Calculated properties

With harmonic transition-state theory on RPBE//rev-vdW-DF2, we obtain for the reaction Cu(C2H5)* → Cu* + C2H5* on Al/Cu-terminated η2-CuAl(001) (axes b < c < a) a log10 of the forward rate constant in s⁻¹ at 200 °C of 7.1, a log10 of the forward rate constant in s⁻¹ at 300 °C of 8.1, a log10 of the forward rate constant in s⁻¹ at 400 °C of 8.8 and a log10 of the reverse reaction rate per site in s⁻¹ at unit coverages and 300 °C of 7.9.

With HSE, we obtain for the F_O–W_Hf center in HfZrO₄ (Pc) (polar orthorhombic phase, Hf and Zr in alternate (001) planes, charge 0, spin 3/2, on the O site with 2 Hf and 1 Zr at a mean 2.11 Å, about C1 symmetry, nucleus: Hf with 7 O at 2.04 to 2.23 Å, 3.33 Å from the atom with the most spin) a spin density integrated over the atom's Voronoi cell of 0.007 electrons and an atomic d spin population ρd (PAW sphere) of 0.006 electrons.

Calculations on dissociation of adsorbed CH₃OH into adsorbed CH₃ and OH on Rh(211) with 1.7 cyclopentadienyl (Cp) per nm² already adsorbed (in-plane cell area 1.78 nm²) with RPBE//rev-vdW-DF2 (remark: not checked against measurements; the search may have missed a lower arrangement of the layer) yield a ΔE_rxn (species adsorbed separately) of -0.92 eV.

Calculations on the reaction Ru(acac)3* → Ru(CH3C(O)CHC(CH2)O)(acac)2* + H* on Ru(0001) precovered with 5.7 CO per nm² (1.59 nm² cell, acac: acetylacetonate) with RPBE//rev-vdW-DF2 (remark: any barrier to entering the layer is left out) yield a transition-state energy relative to the gas-phase reactant of 2.66 eV.

Calculations on interstitial Sb in amorphous Si₃N₄ (net charge +1, Fermi energy at midgap, cell average over ground-state sites) with r²SCAN (remark: not checked against measurements; a learned potential made the glass; the guest binds to a flaw of the glass in some cells) yield a dissolution energy with respect to a free Sb atom of 0.76 eV.

With RPBE//r²SCAN+rVV10, we obtain for the reaction O-H* + BCl3 + pyridine → O-BCl2* + pyridine·HCl (first ligand exchange) on α-cristobalite SiO2(101) with 4.9 single silanols per nm² (1.63 nm² cell) (remark: r2SCAN+rVV10 missed its lab check on barriers; a higher saddle may lie on the way; the saddle covers only a later part of the step; the saddle covers only part of the step) a reverse activation barrier Ea,r with respect to the adsorbed products of 0.08 eV.

Calculations on atomic fluorine overlayer on the iridium (100) surface (in-plane cell area 1.19 nm²) with rev-vdW-DF2 yield a Φ at 15.9 adsorbates per nm² of 8.02 eV, an average Bader charge per adsorbate at a coverage of 15.9 nm⁻² of -0.48 e, a Φ at 18.5 adsorbates per nm² of 8.17 eV, an average Bader charge per adsorbate at a coverage of 18.5 nm⁻² of -0.47 e, a Φ at 21.0 adsorbates per nm² of 8.24 eV and an average Bader charge per adsorbate at a coverage of 21.0 nm⁻² of -0.45 e.

With HSE06 ΔSCF on r²SCAN+rVV10 geometries, we obtain for a surface Zr atom (bonded to 6 O, and to N of the adsorbate; 1.1 Å below the adsorbate-free surface's top heavy atom) beside intact adsorbed Zr(NMe2)4 on hydroxylated (-111) face of monoclinic-phase ZrO₂ bearing 4.5 bridging OH groups per square nanometer (0.75 nm⁻² coverage) (remark: its lab check passed, but had no case like this; a bond of the surface opens; less sure for a transition metal in a compound) an EB(Zr 3d5/2) − EB(substrate Zr 3d5/2) of 0.27 eV.

With rev-vdW-DF2, we obtain for the transition state of hydrogen in-diffusion at the (100) surface of molybdenum (H areal density 1.3 nm⁻², path endpoints: lowest-energy subsurface sites ≤ 2.15 Å and 2.15–4.3 Å deep) a Δz of H from the topmost clean-surface atoms (positive outward) of -1.77 Å, a minimum H–Mo interatomic distance of 1.77 Å and an atoms-in-molecules (AIM) charge of hydrogen of -0.47 e.

Calculations on He trapped at a vacancy of Si in TiSi (Pnma) (He next to 3 Ti, including the vacancy's formation, He taken from He gas, removed Si referred to the pure element) with RPBE on rescaled r²SCAN geometries (remark: not checked against measurements) yield an E_sol (no ZPE) of 3.77 eV and a ΔE_sol (with r2SCAN ZPE correction) of 3.84 eV.

Calculations on a normal Si–O bond near the interface of SiO₂ on Si₀.₇₅Ge₀.₂₅(001) with its lattice strained to that of Si (0.6 Å into the Si0.75Ge0.25 from interface 1, total charge 0, reaction: Si-O + NH3 → Si-NH2 + H-O) with RPBE (remark: one path at one site in one model; the bonds that change differ from those named; not checked against measurements) yield an Ea (forward) of 1.79 eV, a reverse activation energy of 0.18 eV and an energy change of the reaction (products minus reactants) of 1.61 eV.

Calculations on a Ga atom (bonded to 6 O; to 5 O without the defect; 2.70 Å from the defect) at an O vacancy holding two H (charge +2; as one H on metal and a hydroxyl; the missing O was bonded to 2 Ga and 1 Zn; nearest metals Ga at 1.7 Å, Zn at 2.0 Å, Ga at 2.5 Å, Zn at 2.9 Å and Ga at 3.1 Å) in amorphous oxide of Ga and Zn in the atomic ratio 2:1 with r²SCAN (remark: not checked against measurements; a learned potential made the glass; includes a lasting rearrangement of the glass; without the cell's charged background, about 0.2 eV higher per unit of positive charge; with the core hole its sign may differ) yield a ΔEB(Ga 1s, initial state) with respect to the pristine-film Ga average of 0.26 eV and a change in the atom's initial-state Ga 1s binding energy on introducing the defect of 0.26 eV.

With r²SCAN with half a core hole, we obtain for an O atom (neighbours In at 2.07 Å (which has 7 O), In at 2.20 Å (6 O), In at 2.22 Å (6 O), In at 2.44 Å (6 O)) in amorphous In-Ga oxide (In:Ga = 2:1) (defect-free, quenched sample 8, 1 eV broadening, energy scale calibrated to ZnO's measured peak) (remark: such values missed their lab check; a learned potential made the glass) an O K-edge absorption onset at a cross section of 0.25 Mb of 530.93 eV, an O K-edge XAS intensity-weighted average energy (IWAE, 528–548 eV) of 538.41 eV, an energy of the 1st of 3 peaks in the oxygen K-edge X-ray absorption spectrum of 532.9 eV, a photon energy of O K-edge absorption peak 2 of 3 of 537.1 eV and an O K-edge XAS peak energy E_peak (3rd of 3) of 539.4 eV.

With RPBE on r²SCAN geometries, we obtain for Mg on Ti's site in Ti2CN (I41/amd) (an ordered alloy) (remark: not checked against measurements) a solution energy of Mg relative to bulk Mg and bulk Ti of 2.53 eV.

Calculations on cleavage of a bond to H in SiHN(CH₂CH(CH₃)(O))(CH₃)₂* forming SiN(CH₂CH(CH₃)(O))(CH₃)₂* and H* on nickel (111) with r²SCAN+rVV10//rev-vdW-DF2 (remark: the same calculation in rev-vdW-DF2 missed its lab check) yield an activation barrier relative to the adsorbed reactant of 0.26 eV.

Calculations on the reaction SiCl3N(C(CH3)(NCH(CH3)2))(CH(CH3)2)* → iPr-amd* + SiCl3* on Ni/Si-terminated NiSi(010) (axes b < a < c) (iPr-amd: N,N'-diisopropylacetamidinate) with rev-vdW-DF2 (remark: not checked against measurements; a lower, chelated state may have been missed) yield a ΔE_rxn (species adsorbed separately) of -1.43 eV.